Computed values

According to TM, C2HgN2Se2 [C2/m] (at 1 GPa) has a theoretical band gap of 1.96 eV.
According to DFT-r2SCAN, VSiP [P4/nmm] has a volume of 13.2 Å³/atom.
At the PET-MAD-S 1.6 (machine-learned potential) level, Al7PAs6 [R3m] shows a bulk modulus of 70 GPa.
At the MACE-MPA-0 (machine-learned potential) level, the Cd-Ni-Pt compound Cd6Ni2Pt [P-3m1] (remark: without LO-TO splitting) shows a highest zone-center phonon frequency of 156 cm-1.
According to DFT-PBEsol, the titanium cobalt platinum silicide Ti2CoPtSi2 [R3m] (at the lattice parameters of Ti2CoNiSi2) has a bulk modulus of 230 GPa.
At the DFT-PBEsol level, the Sc-Ta-Pd compound ScTaPd6 [P4/mmm] shows a density of states within about 0.4 eV of the Fermi level of 0.463 states/eV per atom.
At the DFT-r2SCAN level, wurtz-stannite HgCu2SiSe4 shows an onset of strong absorption (10 per μm) of 1.787 eV, a reflectance at 589 nm of 30.95 %, a refractive index at 589 nm of 3.330, an extinction coefficient at 589 nm of 0.737, a refractive index at 193 nm of 2.248 and an extinction coefficient at 193 nm of 1.701.
According to MACE-MPA-0 (machine-learned potential), Fe3In2B2 [Cmmm] has a volume of 12.2 Å³/atom.
At the DD-r²SCANH level, Sr3Ga3Ge2TaO14 [P321] (+2% biaxial strain in the (0001) plane) shows a theoretical band gap of 6.84 eV.
According to DFT-PBEsol, the Nd-Zn-Al compound NdZnAl [P-62m] has a formation energy of -0.37 eV/atom.
At the DFT-PBEsol level, TiV2Mn [Fm-3m] (on the lattice of TiV2Mo) shows a bulk modulus of 104 GPa.
At the DFT-HSE06 level, the Rh-Mn-Ag compound RhMn3Ag2 [Amm2] (remark: not the ground state) shows a formation energy of -0.11 eV/atom.
At the DFT-PBEsol level, the Pu-Al compound PuAl3 [Pm-3m] (biaxial ε∥ = +4.5%, (001) plane) shows a density of states within about 0.4 eV of the Fermi level of 1.157 states/eV per atom and a mean in-plane stress, positive in tension of 6.303 GPa.
At the rigid-ion Morse (force field) level, ordered Mg0.4Zn0.6O [Imm2] (biaxial ε∥ = -4.5%, (001) plane) shows an energy relative to the unstrained cell of 14.05 meV/atom and a mean in-plane stress, positive in tension of -4.656 GPa.
In experiments on SrO2 (CaC2 type, I4/mmm) at ambient pressure, a = 5.03 Å (larger face-centred tetragonal cell). In experiments on SrO2 (tetragonal, I4/mmm) at ambient pressure, the density is 4.78 g/cm³ (298 K). According to DFT-HSE06, the strontium oxide SrO2 [I4/mmm] (at 3 GPa) has a lattice constant a of 3.515 Å, a lattice constant c of 6.598 Å, a density of 4.874 g/cm³, a mean distance to the nearest neighbour of 1.835 Å, a shortest distance from O to its first shell of neighbours of 1.471 Å and a longest distance from O to its first shell of neighbours of 1.471 Å.
At the DFT-HSE06 level, the Cu-In-Sn compound Cu2InSn [Pmmn] (initial structure: P21/m) (remark: doubtful: it includes the strain energy of another functional's geometry) shows a formation energy of -0.01 eV/atom.